First-principles data

## copper nickel oxide (CuNi₃O₆) in P1̄, (21̄1) face
DFT-r2SCAN results
E_vac − E_VBM: 6.3 eV

## scandium titanium oxide (Sc₂Ti₂O₇) in C2/c, (221) face
r2SCAN+U+rVV10 results
E_vac − E_VBM: 6.8 eV

## potassium aluminum titanium oxide (KAlTiO₄) in P31c, (101̄0) face
DFT-r2SCAN results
E_vac − E_VBM: 5.2 eV

## wurtzite ZnTe in P63mc, (11-20) surface
r2SCAN+rVV10 results
E_vac − E_VBM: 5.4 eV
measured: ZnTe (F-43m): ionisation energy = 5.79 eV

## ordered CdTe₀.₂₅S₀.₇₅(112̄0) surface in R3m
r2SCAN+rVV10 results
E_vac − E_VBM: 5.7 eV

## Aurivillius-phase barium bismuth niobate(105) surface
DFT-r2SCAN results
E_vac − E_VBM: 6.6 eV

## L-Mg₂NF(001) surface
DFT-r2SCAN results
E_vac − E_VBM: 4.2 eV

## Dy₂GeO₅(201̄) surface in C2/c
r2SCAN+rVV10 results
remark: 4f levels left out
E_vac − E_VBM: 6.6 eV

## Ca2YW2O8(AsO4) in I41/a, (001) surface
r2SCAN+rVV10 results
E_vac − E_VBM: 7.7 eV

## Zn₂TiON₂(100) surface in Cmc2₁
DFT-r2SCAN results
E_vac − E_VBM: 5.7 eV

## Li₂CuO₂ (lithium cuprate) in Immm, (011) face
DFT-r2SCAN results
E_vac − E_VBM: 3.3 eV

## mercury zinc selenide (HgZn₂Se₃) in Cc, (010) face
r2SCAN+rVV10 results
E_vac − E_VBM: 5.8 eV

## ZrGe₂O₆(101̄1) surface in P3̄1m
r2SCAN+rVV10 results
E_vac − E_VBM: 7.4 eV

## NaMgBO₃(011) surface in C2/c
DFT-r2SCAN results
E_vac − E_VBM: 4.7 eV

## ruarsite (RuAsS) in P2₁/c, (100) face
r2SCAN+rVV10 results
E_vac − E_VBM: 5.5 eV

## shirokshinite (K₀.₅Na₀.₅MgSi₂O₅F), (001) face
DFT-PBEsol results
E_vac − E_VBM: 6.0 eV

## ordered Mg₀.₂Cd₀.₈O(112̄0) surface in P3m1
DFT-r2SCAN results
E_vac − E_VBM: 5.8 eV

## barium manganese phosphide (BaMn₂P₂) in I4/mmm, (001) face
DFT-r2SCAN results
E_vac − E_VBM: 1.2 eV

## lead dysprosium telluride (PbDy₂Te₄) in P2/m, (001) face
DFT-r2SCAN results
remark: 4f levels left out
E_vac − E_VBM: 4.5 eV

## lithium thallium cadmium selenide (LiTlCdSe₃) in Cm, (010) face
r2SCAN+rVV10 results
E_vac − E_VBM: 6.0 eV

## magnesium beryllium telluride (MgBeTe₂) in I4̄2d, (102) face
DFT-r2SCAN results
E_vac − E_VBM: 5.8 eV

## InGeSe3 in R-3, (0001) surface
DFT-r2SCAN results
E_vac − E_VBM: 6.2 eV

## barium calcium antimonide (BaCa₂Sb₂) in P3̄m1, (101̄1) face
r2SCAN+rVV10 results
E_vac − E_VBM: 3.7 eV

## lanthanum gallium selenide (La₃GaSe₆) in Cmc2₁, (110) face
r2SCAN+rVV10 results
E_vac − E_VBM: 5.0 eV